r²SCAN+rVV10 run on C14H14IN3 in P-1 finished: distance between the nearest carbon and hydrogen atoms = 1.08 Å, distance between the nearest carbon and nitrogen atoms = 1.33 Å, C–C nearest-neighbor distance = 1.37 Å, distance between the nearest hydrogen and iodine atoms = 2.94 Å
DFT-r2SCAN run on Pd4Pt3Ga in C2/m finished: Bader partial charge averaged over Pd sites = 0.00 e, Bader partial charge averaged over Pt sites = -0.27 e, Bader partial charge averaged over Ga sites = 0.81 e
r²SCAN with spin–orbit coupling run on tetragonal Pb2CsIF4 in P4/mmm, tetragonal finished: valence-band spin splitting = 0.00 meV, valence-band spin-splitting coefficient α = 0.00 eV Å, spin-splitting energy ΔE (CB) = 0.00 meV, CB spin-splitting coefficient α = 0.00 eV Å
DFT-r2SCAN run on orthorhombic Ag2Zr3Mg2 in Cmmm, orthorhombic finished: volume = 21.4 Å³ per atom